KAgZrTe3 (P2_1/m, no. 11) by r2SCAN → shear modulus 13 GPa, Young's modulus 33 GPa
Hf3SiO8 (P-43m, no. 215) by r2SCAN → shear modulus 99 GPa, Young's modulus 263 GPa
Sr3Ge2P4 (P21/c) by r²SCAN+rVV10 → shear modulus 38 GPa, Young's modulus 92 GPa
Lu5Co2B6 (R-3m, no. 166) by r2SCAN → shear modulus 83 GPa, Young's modulus 201 GPa
AgSn4Se8 (R-3m, no. 166) by r²SCAN+rVV10 → shear modulus 24 GPa, Young's modulus 60 GPa
Mn3WO6 (R-3, no. 148) by r²SCAN+U → shear modulus 49 GPa, Young's modulus 133 GPa
titanium(III) oxyfluoride (TiOF) (P4_2/m, no. 84) by r2SCAN → shear modulus 56 GPa, Young's modulus 148 GPa
NaHgIn4 (Cmmm, no. 65) by r2SCAN → shear modulus 9 GPa, Young's modulus 25 GPa
MgTe2O5 (Pbcn, no. 60) by r2SCAN → shear modulus 40 GPa, Young's modulus 99 GPa
Ag2PdO2 (Immm, no. 71) by r2SCAN → shear modulus 20 GPa, Young's modulus 57 GPa
magnesium orthogermanate (Mg2GeO4) (P4_122, no. 91), NM calculation by r2SCAN → shear modulus 85.9 GPa, Young's modulus 220 GPa [observed: Mg2GeO4 (spinel, Fd-3m): shear modulus = 110 GPa (single crystal, 298 K)]
Hg2CdS3 (Cc, no. 9) by r²SCAN+rVV10 → shear modulus 14 GPa, Young's modulus 39 GPa
CsP3O8 (P-3, no. 147) by r²SCAN+rVV10 → shear modulus 44 GPa, Young's modulus 104 GPa
TmMn6Sn6 (P6/mmm, no. 191) by r2SCAN → shear modulus 50 GPa, Young's modulus 119 GPa
Ti4CO (Imma, no. 74) by r2SCAN → shear modulus 92 GPa, Young's modulus 233 GPa
VWNi6 (P4/mmm, no. 123) by r2SCAN → shear modulus 112 GPa, Young's modulus 291 GPa
Zr6N5 (C2/m, no. 12) by r2SCAN → shear modulus 122 GPa, Young's modulus 311 GPa
Ba8In2Ga (P-1, no. 2) by PBEsol → shear modulus 8 GPa, Young's modulus 20 GPa
ordered In0.5Ga0.5As0.5P0.5 (R3m, no. 160) by r²SCAN+rVV10 → shear modulus 39 GPa, Young's modulus 100 GPa
TiPN3 (C2/c, no. 15) by r2SCAN → shear modulus 142 GPa, Young's modulus 355 GPa
olivine-type Mg2SnSe4 by r²SCAN+rVV10 → shear modulus 24 GPa, Young's modulus 61 GPa
tetragonal BaO2 (I4/mmm) by r2SCAN → shear modulus 40 GPa, Young's modulus 102 GPa
thorium silicate (ThSiO4) (P2_1/c, no. 14) by r²SCAN+rVV10 → shear modulus 74 GPa, Young's modulus 193 GPa
Co6InGa5 (P-3m1) by r2SCAN → shear modulus 80 GPa, Young's modulus 207 GPa
CoNiPt2 (P4/mmm, no. 123) by r2SCAN → shear modulus 105 GPa, Young's modulus 272 GPa
Ag3TaTe2Se2 (Cmm2, no. 35) by r²SCAN+rVV10 → shear modulus 10 GPa, Young's modulus 27 GPa
ordered CdSn0.5Si0.5As2 (I-4, no. 82) by r²SCAN+rVV10 → shear modulus 29 GPa, Young's modulus 76 GPa
CdAu2O4 (I4_1/amd, no. 141) by r²SCAN+U → shear modulus 16 GPa, Young's modulus 43 GPa
AsTeSe3 (P2_1/m, no. 11) by r²SCAN+rVV10 → shear modulus 16 GPa, Young's modulus 41 GPa
Ti2TaC2 (C2/c, no. 15) by r2SCAN → shear modulus 137 GPa, Young's modulus 335 GPa
Cd2Nb2O7 (Fd-3m) by r2SCAN → shear modulus 86 GPa, Young's modulus 221 GPa
Sr3CaGe8 (R32) by r2SCAN → shear modulus 22 GPa, Young's modulus 57 GPa